First-principles data

formula  symmetry  case  functional  remark  result
clean Al(111)  -  ordered monolayer of the phosphonic acid C4H11O3P (R-PO(OH)2 → RPO3* + H2, R = butyl), Γ = 4.84 molecules nm⁻², 1/cell  BEEF-vdW on rev-vdW-DF2 geometries  this kind of calculation missed its lab check; such changes were mostly too negative; a thicker slab binds a little more weakly; the molecules pull a cation off the surface, and may etch it  change in work function on coating -1.77 eV
hexagonal La2O3  P-3m1  C on La's site, net spin 3 μB at charge +4 and 2 μB at charge +3, in a metastable form at charge +3  r2SCAN meta-GGA  it has rearranged away from the named sites; the same atoms are lower as another defect; the spin is unsure; one charge would lose its carrier to a band; from an extrapolated curve; such values missed their lab check  relaxation energy (charge +4, from the geometry of charge +3) 0.48 eV; Huang Rhys factor (charge +4, from the geometry of charge +3) 16